First-principles data

Crystal & Case & Method & Remark & QCC C_Q for In-115 [MHz] & Electric field gradient asymmetry parameter \\
\hline
amorphous InGaZnO4 quenched at 270 K/ps & In atom (bonded to 6 O; 3.94 Å from the defect) at an O vacancy (charge +2; the missing O was bonded to 2 Ga and 1 Zn; nearest metals Ga at 2.1 Å, Ga at 2.7 Å, Zn at 2.7 Å, Ga at 3.4 Å and Zn at 3.9 Å) & DFT (r2SCAN) & such values missed their lab check, which had only other elements; a learned potential made the glass & 244 & 0.62 \\